Simulation summary

compound  system  theory  remark  ΔE_pot(t = 29.04 fs) [eV]  ΔE_pot(t = 62.04 fs) [eV]  ΔE_pot(t = 110.04 fs) [eV]  ΔE_pot(t = 188.04 fs) [eV]  ΔE_pot(t = 566.03 fs) [eV]  ΔE_pot(t = 707.02 fs) [eV]
chlorine-modified reconstructed m-HfO2(001), with O replaced by 2 Cl (5.7 per 100 Å²)  recoil ejection of HfCl4 from the surface, 6.713 eV outward normal kick, whole HfCl4 moiety with shared ligands, anchored by 2 Hf-O and 3 Cl-Hf bonds, Hf 2.26 Å below the highest atom, 1.06 nm² cell, 0 K, 1 trajectory  r2SCAN molecular dynamics  may be off, as the trajectory didn't conserve energy well  1.71  3.12  4.31  5.14  4.42  4.55